With MACE-MPA-0+D3(BJ) (machine-learned potential), we obtain for rhombohedral CaAl₂HfO₆ (#155) an atomic volume of 10 A^3/atom.
Calculations on tetragonal ThPd₂Si₂ (#139) ((001) plane strained biaxially by +2.4%, remaining dimensions unchanged) with AM05 yield a D(E) averaged from about 0.2 eV below to about 0.2 eV above EF of 0.448 states/eV per atom, a strain energy per atom of 20.02 meV atom⁻¹ and a mean in-plane stress (negative in compression) of 7.225 GPa.
With DFT-LDA, we obtain for monoclinic SnCdO₂ (#8) a formation enthalpy of -1.3 eV atom⁻¹.
Calculations on δ-WN (P-6m2) (at 8 GPa) with PET-MAD-S 1.6 (machine-learned potential) yield a lowest ω_opt(Γ) (< 0 if imaginary) of 430.8 cm-1.
With HSE06 hybrid DFT, we obtain for monoclinic In₂Ga₂N₃As (#6) (remark: doubtful: the step to a band edge, which was taken from another method's bands, may not hold here) a calculated band gap of 0.0 eV.
Calculations on tetragonal ordered GeZr₀.₅Ti₀.₅O₃ (#99) with revTPSS yield an electron effective mass m* of 0.42 m_e.
Calculations on rhombohedral Nb₃CN (#160) with PET-OMAD-S (machine-learned potential) yield a B0 of 230 GPa.
Calculations on orthorhombic HgGa₂S₄ (#40) with rSCAN (remark: doubtful: it includes the strain energy of another functional's geometry) yield an energy relative to the ordered I4̄ structure of 56.38 meV atom⁻¹.